compound; space group; theory; formation energy [eV atom⁻¹]
intermetallic Ta₂TiRh₉; P3̄m1, #164; r2SCAN meta-GGA; -0.7